Computed values

r2SCAN predicts that VPO5 [P4/nmm] has an elastic constant C44 of 25.95 GPa, a Poisson's ratio (Hill average) of 0.239, a longitudinal speed of sound in a polycrystal of 6.180 km/s, a transverse speed of sound in a polycrystal of 3.619 km/s and an elastic Debye temperature of 529.3 K. SevenNet-0 (machine-learned potential) predicts that TlTaF$_{6}$ [R$\bar{3}$m, no. 166] has an elastic constant C44 of 4.76 GPa, a Poisson's ratio (Hill average) of 0.344, a longitudinal speed of sound in a polycrystal of 2.285 km/s, a transverse speed of sound in a polycrystal of 1.114 km/s and an elastic Debye temperature of 140.9 K. PET-MAD-S 1.6 (machine-learned potential) gives RaAgSF [P4/nmm] an elastic constant C44 of 20.95 GPa, a Poisson's ratio (Hill average) of 0.337, a longitudinal speed of sound in a polycrystal of 3.255 km/s, a transverse speed of sound in a polycrystal of 1.613 km/s and an elastic Debye temperature of 189.3 K. PET-OMat-S (machine-learned potential) predicts that TiNb$_{7}$Al$_{4}$C$_{4}$ [P3m1, no. 156] has an elastic constant C44 of 118.0 GPa and a Poisson's ratio (Hill average) of 0.235.